Calculated properties

compound, case, method, remark, energy to remove a neutral Hf atom to infinity without relaxation [eV]
"HfO2(-111) in its monoclinic phase, terminated by 2.3 terminal and 2.3 bridging OH per square nanometre, with OH then replaced by Cl at a density of 3.1 per square nanometre", "recoil ejection of Hf from the surface, surface-normal outward recoil, Hf with 5 Hf-O / 2 Hf-Cl bonds to the surface, 1.83 Å below the topmost atom, lateral cell 1.31 nm², 0 K", r²SCAN+rVV10 on r²SCAN geometries, not checked against measurements, 24.83